Computed values

rev-vdW-DF2 predicts that the band of the Hf-O stretch of OH bonded to two Hf (mixed with the skeletal bend at Hf bonded to three Cl and two O; one mode per cell) at the reacting site after the step Hf-O-H* + HfCl4 → Hf-O-HfCl3* + HCl (earlier: HfCl4 binds at O-H and loses Cl as HCl, then H2O replaces the grafted group's Cl with OH, releasing HCl (three times)) on OH-terminated α-cristobalite SiO2(101) with 4.9 single Si-OH groups per nm² (1.6 nm² cell) (remark: such values missed their lab check in r2SCAN+rVV10; the product may have lower forms) has a harmonic wavenumber of 515 cm-1.

HSE06-D3(BJ)//r2SCAN+rVV10 gives the reaction Hf(NH2)3* + Cl* + NH3(g) → Hf(NH2)4* + HCl(g) at a top Hf atom (originally bonded to 4 O and 3 Cl) on Cl-covered monoclinic HfO2(-111), 9.2 Cl atoms/nm² (1.31 nm² cell) (remark: not checked against measurements; includes the strain of a crowded layer; may include a rearrangement of the surface) a reaction energy of the ligand's uptake of 0.62 eV.

HSE06 on r2SCAN geometries predicts that the 54 In atoms in amorphous indium-gallium oxide (3:1 In:Ga) (defect-free, quenched sample 6) (remark: such values missed their lab check, which had only other elements; a learned potential made the glass) has a mean size of the quadrupole coupling C_Q of ¹¹⁵In (over all) of 213 MHz, a mean size of the quadrupole coupling C_Q of ¹¹⁵In (over the 25 bonded to 5 O) of 248 MHz and a mean size of the quadrupole coupling C_Q of ¹¹⁵In (over the 27 bonded to 6 O) of 176 MHz.

binary-encounter-Bethe (BEB) theory on G0W0 levels//ωB97X-D3(BJ) predicts that gaseous F3NO (name: trifluoramine oxide) (remark: this method missed its lab check) has a peak total electron-impact ionization cross section of 6.51 Å².

harmonic transition-state theory on rev-vdW-DF2 predicts that the reaction Ru(tmm)(CO)3* → Ru(CH2C(CH)CH2)(CO)3* + H* on Al-terminated RuAl(100) precovered with 14.9 Al per nm² (1.61 nm² cell, tmm: trimethylenemethane) (remark: this method missed its lab check on clean surfaces' barriers; the surface itself rearranges; the layer is metastable; a lower path, on which other bonds change too, may exist; may be too fast, as any rise to the separated fragments isn't counted) has a log10 of the reaction probability per collision from the gas (300 °C) of -2.2.

optB88-vdW//rev-vdW-DF2 gives Al(CH2CHCH2)I2 surface species on a NiAl(100) slab with aluminum termination (remark: the same calculation in rev-vdW-DF2 missed its lab check) an adsorption energy (negative if bound) of -3.83 eV and a formation energy (against Al(s), CH4(g), HI(g) and H2(g)) of -2.63 eV.

HSE06 on r2SCAN geometries predicts that a Ga atom (bonded to 4 O at 1.82 to 1.89 Å) (the highest in coupling of 4 such) in non-crystalline Ga2O3 (defect-free, quenched sample 8) (remark: such values missed their lab check; a learned potential made the glass) has a quadrupole coupling C_Q of ⁷¹Ga of 19.3 MHz.

ωB97M-V//ωB97X-D3(BJ) predicts that the metathesis reaction WH3Cl2 + SiH4 → WH4Cl + SiH3Cl in the gas phase has a Eckart tunneling factor at the highest transition state (100 °C) of 1, a Eckart tunneling factor at the highest transition state (200 °C) of 1, a Eckart tunneling factor at the highest transition state (300 °C) of 1 and a Eckart tunneling factor at the highest transition state (400 °C) of 1.

DFT (r2SCAN) predicts that a complex of F in an interstitial position and a Sc dopant on a Si site in 4H-SiC (4H polytype, charge 0, C1 symmetry, atom: the defect's F, with 1 C and 1 Sc as neighbours) has a single-atom (Einstein) wavenumber (stiffest axis, with all other atoms held) of 847 cm-1, a single-atom (Einstein) wavenumber (middle axis, with all other atoms held) of 166 cm-1 and a single-atom (Einstein) wavenumber (softest axis, with all other atoms held) of 131 cm-1.

CCSD(T)//ωB97X-D3(BJ) gives dissociative electron attachment to gas-phase SnCl4(NH3) yielding Cl⁻ and SnCl3(NH3) (remark: not checked against measurements) a thermochemical threshold energy at 0 K of -0.08 eV.

r2SCAN+rVV10//rev-vdW-DF2 predicts that the reaction NiCp(NO)* → Ni(cyclo[CCHCHCHCH])(NO)* + H* on Ni-terminated δ-Ni2Si(100) (axes b < a < c) precovered with 2.9 N(CH3)2 per nm² (1.05 nm² cell) (remark: the same calculation in rev-vdW-DF2 missed its lab check on clean surfaces' barriers; the layer rearranges into a higher form than its reference, and a lower one may exist; an adsorbate's ring lies on the surface, and has nearly left its metal; the surface itself rearranges) has an activation barrier from the adsorbed reactant of 1.08 eV.

DFT (r2SCAN) predicts that the F_O defect in a-In-Ga-Zn-O with a cation ratio of In:Ga:Zn = 5:1:3 (at an O site originally bonded to Zn at 1.99 Å, In at 2.08 Å, Zn at 2.12 Å, In at 2.19 Å) (remark: a learned potential made the glass; not checked against measurements; one site in one model; one of its charges may have a lower form; may include the glass's own relaxation; in a larger cell the conduction band may take its electrons) has a transition level below conduction band (+1/-1) of -0.97 eV.

DFT (r2SCAN) predicts that an O atom (bonded to 2 Ga and 1 Zn; 3.87 Å from the defect) at an O vacancy with one H 4.2 Å away (charge -1; as H on metal; the missing O was bonded to 2 In and 2 Ga; the metals nearest to the vacant site are In at 1.6 Å, Zn at 1.8 Å, Ga at 1.9 Å, Ga at 3.1 Å and Ga at 3.6 Å) in amorphous In-Ga-Zn-O (In:Ga:Zn = 2:3:1) (remark: not checked against measurements; a learned potential made the glass; it may ionize in a larger cell; metals trap two of the electrons, and in HSE06 such forms are almost never as stable as charge +1; without the cell's charged background, about 0.2 eV higher per unit of positive charge; with the core hole its sign may differ) has an initial-state O 1s binding-energy shift (relative to its element's mean in the defect-free film) of 0.35 eV and an initial-state O 1s binding-energy shift (relative to the same atom without the defect) of 0.07 eV.

ωB97M-V//ωB97X-D3(BJ) predicts that the gas-phase dissociative ionization e⁻ + NbPhF4 → NbPhF3 + F⁺ + 2 e⁻ (remark: not checked against measurements) has a thermochemical threshold energy at 0 K of 22.75 eV.

DFT (PBEsol) predicts that a single C adatom on V(110) (remark: not checked against measurements) has an adsorption energy from the free atom (negative if bound) of -9.190 eV.

r2SCAN on HSE06 geometries gives a complex of a Zr dopant on a La site and an Y dopant on a La site in A-type La2O3 (charge 0, spin 1/2, about Cs symmetry, nucleus: La with 7 O at 2.37 to 2.97 Å, 3.62 Å from the atom with the most spin, mean of 2 alike) (remark: this charge is never the stable one) a net spin on the atom (in its Voronoi cell) of 0.062 electrons.

r2SCAN ΔSCF on r2SCAN+rVV10 geometries predicts that a C atom (bonded to H and 2 C, and to 2 Ta of the surface) of intact adsorbed acetylacetone (enol) on clean Ta(110) (coverage 0.81 per nm²) (remark: its lab check passed, but had no case like this) has a core-level C 1s binding energy (from the Fermi level, calibrated to one measured line) of 284.22 eV.

HISS gives oxygen vacancy (V_O) close to the interface between amorphous Hf0.5Zr0.5O2 and amorphous SiO2 (2.7 Å into the amorphous Hf0.5Zr0.5O2 from interface 1, total charge +1, reaction: H in the O vacancy → the vacancy + H on a nearby anion) (remark: one path at one site in one model; not checked against measurements) a forward barrier of 3.24 eV, a reverse barrier of 0.30 eV and a reaction energy (final less initial state) of 2.94 eV.

optB88-vdW//rev-vdW-DF2 predicts that ZrI4 adsorbed on Al-terminated D023-ZrAl3(110) (remark: the same calculation in rev-vdW-DF2 missed its lab check on binding energies) has a harmonic free energy of adsorption at 10 Pa (200 °C) of -1.30 eV, a harmonic free energy of adsorption at 10 Pa (300 °C) of -1.02 eV and a harmonic free energy of adsorption at 10 Pa (400 °C) of -0.74 eV.

a mean-field microkinetic model on r2SCAN+rVV10//rev-vdW-DF2 (worse than guessing on published processes) predicts that thermal ALD of Ni on Ni(111) from Ni(dmap)2, then chd (doses: 10 Pa for 2 s then 100 Pa for 10 s, with 5 s purges, chd: 1,3-cyclohexadiene, dmap: 1-dimethylamino-2-propoxide) (remark: this model missed its lab check; the model has no sink for the precursor's carbon, so any that stays limits growth; no growth of Ni, with solid C favoured; that may be false, as this functional puts deposition too far uphill) has a net Ni growth per cycle (100 °C) of 0.00 atoms/nm².

DFT (r2SCAN) gives P42/nmc-phase ZrO2 whose cation sites are 3.12% Be and whose O sites are 1.56% vacant, the vacancies compensating the dopant (clamped to the polar phase's (111) plane at -2% biaxial strain, in its own lowest orientation, one quasi-random Zr31BeO63 cell) (remark: not checked against measurements) a calculated band gap (counting any defect levels) of 4.55 eV.

DFT (PBEsol) gives AlN (wurtzite), Li content 4.17% and Ta content 4.17% of cation sites (stress-free, one quasi-random Al44Li2Ta2N48 cell, uniform polarization reversal through the layered hexagonal structure) (remark: the same calculation in r2SCAN+rVV10 missed its lab check; real films switch at far lower fields) an intrinsic coercive field from the path's steepest slope (forward) of 19.3 MV/cm and an intrinsic coercive field from the path's steepest slope (backward) of 17.9 MV/cm.

r2SCAN+rVV10 predicts that rocksalt ZnO with 1 Zn replaced by Be in a supercell of 16 formula units (stress-free, space group R3m) (remark: not checked against measurements) has an effective coordination number of Be of 3, a largest displacement of Be from its ideal site of 0.74 Å and a largest displacement of O from its ideal site of 0.19 Å.

RPBE//r2SCAN+rVV10 gives the etch step (*N)2(*NH)Ti(NH2) + HF(g) → (*N)2(*NH)TiF + NH3(g) (HF replacing NH2; Ti in place of the reacting Si atom) on (0001) surface of β-Si3N4 terminated by NH2 (6.0 nm⁻²) and NH (6.0 nm⁻²) (1.50 nm² cell) (remark: r2SCAN+rVV10 missed its lab check on barriers; a higher saddle may lie on the way; the saddle covers only a later part of the step) an activation barrier (from the start of the path) of -0.05 eV, a transition-state energy (relative to the separated reactants) of -0.93 eV and an overall barrier (largest rise from any state to a later one, desorption included) of 0.00 eV.

r2SCAN+rVV10//rev-vdW-DF2 gives the elementary step H2O* → OH* + H* on C2H5-covered Ru(10-15) with 5.9 preadsorbed C2H5 per nm² (1.35 nm² cell) (remark: the same calculation in rev-vdW-DF2 missed its lab check on clean surfaces' barriers; the layer has a lower arrangement that the search missed; the search may have missed a lower arrangement of the layer) an activation barrier from the adsorbed reactant of 0.56 eV.

PBEsol on HSE06 geometries predicts that Al on Si's site next to Ti on Hf's site in HfSiO4 (I41/amd) (charge +1, spin 1, about C1 symmetry, nucleus: O with 1 Si at 1.62 Å and 2 Hf at 2.11 to 2.35 Å, 2.71 Å from the atom with the most spin) has an isotropic ¹⁷O hyperfine coupling a of -2.04 MHz, an axial ¹⁷O hyperfine coupling b (A∥ = a + 2b) of -4.11 MHz, a quadrupole coupling eQVzz/h of ¹⁷O of 2.52 MHz and a net spin on the atom (in its Voronoi cell) of 0.055 electrons.

LC-ωPBE-D3(BJ)/SMD//B3LYP-D4 predicts that the Hf-O hydrolysis step in acidic wet etching of HfO2 (modeled by the Hf(OH)F2-OHf(OH)3 cluster) with aqueous H3O⁺ (3 further explicit waters, etchant at 1 mol/L, hydrolysis) (remark: this method missed its lab check; includes the metal's uptake of water; the metal may hold too few waters; forms with a further bridge, which can be much lower, were left out) has a Gibbs energy of the reactant complex relative to the separated reactants (25 °C) of -144.2 kJ/mol, a Gibbs energy of the transition state relative to the separated reactants (Hf-O breaks, 25 °C) of -75.0 kJ/mol and a Gibbs energy of the product complex relative to the separated reactants (25 °C) of -104.0 kJ/mol.

PW6B95-D3(BJ)//ωB97X-D3(BJ) gives the gas-phase abstraction Mo(PhMe)2 + H → Mo(cyclo[C(CH2)CHCHCHCHCH])(PhMe) + H2 (remark: the same calculation in ωB97M-V missed its lab check on activation energies) an activation enthalpy at 298 K (from separated reactants, doublet path) of 20.7 kJ/mol.

harmonic transition-state theory on optB88-vdW//rev-vdW-DF2 predicts that the elementary step Pt(CH3)2(CO)2* + * → Pt(CH2)(CH3)(CO)2* + H* on Pt(111) (remark: the same calculation in rev-vdW-DF2 missed its lab check on barriers; a bond is so stretched that an adsorbate may be little more than its pieces; a ligand is bound by another atom than usual) has a log10 of the backward rate constant in s⁻¹ (300 °C, per site at unit coverages) of 3.2.

hybrid DFT (HSE06) predicts that a Ge vacancy near the interface of SiO2 on Si0.75Ge0.25(001) strained to Si (2.1 Å into the Si0.75Ge0.25 from interface 1, at a site bonded to 1 Ge + 3 Si) (remark: one site in one model; shallow levels aren't counted; the defect moves or rebonds away from this site; includes a wider rearrangement of the stack; its rebonding leaves an atom further out short of a bond) has a stable charge with the Fermi level at the CBM of Si0.75Ge0.25 of -1 e.

ωB97M-V/C-PCM//B3LYP-D4 gives the aqueous cleavage of the Si-O bond of SiF-O at a corner of the cube Si8O12, whose other corners bear H (a cluster model of SiO2) by water (helped by H3PO4) (3 further explicit waters, etchant at 1 mol/L, associative path) (remark: this method missed its lab check; the change with temperature is unreliable) a log10 of the Eyring rate per bond in s⁻¹ (80 °C, 1 mol/L of etchant) of -1.8 and a log10 of the Eyring rate per bond in s⁻¹ (160 °C, 1 mol/L of etchant) of -1.2.

r2SCAN+rVV10 predicts that an orthorhombic (Pca2_1) HfO2(111) ferroelectric capacitor with Ru(0001) electrodes at zero bias (6 cation planes thick, hcp Ru strained to fit the film, abrupt single-domain model, polarization counted from cubic fluorite, with 1/2 H added for each outermost cation at its top interface, at the top electrode) (remark: this method missed its lab check; includes any change in the interface's bonding) has a change in the electron barrier on polarization switching (pointing away from the electrode minus toward it) of 0.05 eV and an effective screening length of 0.006 Å.